## free pair of neutral yttrium and tin atoms, lowest state identified, atoms colliding head-on, vs. initial relative kinetic energy
scalar-relativistic CCSD(T) results
remark: not checked against measurements
internuclear separation at closest approach for E = 1 eV: 2.178 Å
internuclear separation at closest approach for E = 3 eV: 2.040 Å
internuclear separation at closest approach for E = 10 eV: 1.802 Å
internuclear separation at closest approach for E = 30 eV: 1.533 Å
internuclear separation at closest approach for E = 100 eV: 1.216 Å
internuclear separation at closest approach for E = 300 eV: 0.943 Å

## free pair of neutral rhodium and xenon atoms, lowest state identified, atoms colliding head-on, vs. initial relative kinetic energy
scalar-relativistic CCSD(T) results
remark: not checked against measurements
internuclear separation at closest approach for E = 1 eV: 2.128 Å
internuclear separation at closest approach for E = 3 eV: 1.982 Å
internuclear separation at closest approach for E = 10 eV: 1.756 Å
internuclear separation at closest approach for E = 30 eV: 1.509 Å
internuclear separation at closest approach for E = 100 eV: 1.232 Å
internuclear separation at closest approach for E = 300 eV: 0.983 Å

## free pair of neutral lanthanum and lead atoms, lowest state identified, atoms colliding head-on, vs. initial relative kinetic energy
scalar-relativistic PBE0 results
remark: not checked against measurements; lacks spin-orbit coupling, which matters here
internuclear separation at closest approach for E = 1 eV: 2.252 Å
internuclear separation at closest approach for E = 3 eV: 2.140 Å
internuclear separation at closest approach for E = 10 eV: 1.924 Å
internuclear separation at closest approach for E = 30 eV: 1.659 Å
internuclear separation at closest approach for E = 100 eV: 1.332 Å

## free pair of neutral titanium and bismuth atoms, lowest state identified, atoms colliding head-on, vs. initial relative kinetic energy
scalar-relativistic CCSD(T) results
remark: not checked against measurements; lacks spin-orbit coupling, which matters here
internuclear separation at closest approach for E = 1 eV: 2.086 Å
internuclear separation at closest approach for E = 30 eV: 1.485 Å
internuclear separation at closest approach for E = 100 eV: 1.180 Å